anatase TiO2/SiO2 (001) superlattice, I-4m2 phase, stress-free 5/1 cation-layer sequence, a ≤ b along the ideal anatase cell axes / PBEsol on r2SCAN+rVV10 geometries (remark: not checked against measurements; functionals give different space groups) / mean Born effective charge of Ti along a: 6.36 e / mean Born effective charge of Ti along b: 6.36 e / mean Born effective charge of Ti along c: 5.32 e / mean Born effective charge of Si along a: 4.03 e / mean Born effective charge of Si along b: 4.03 e / mean Born effective charge of Si along c: 4.53 e
rutile TiO2 with 1 Ti replaced by Zn and 2 O by F in a supercell of 16 formula units, lowest-energy config. found, stress = 0, SG C2/m, ideal rutile axes a ≤ b / PBEsol on r2SCAN+rVV10 geometries (remark: not checked against measurements) / mean Born effective charge of Ti along a: 5.96 e / mean Born effective charge of Ti along b: 5.96 e / mean Born effective charge of Ti along c: 7.39 e / mean Born effective charge of Zn along a: 2.67 e / mean Born effective charge of Zn along b: 2.67 e / mean Born effective charge of Zn along c: 2.74 e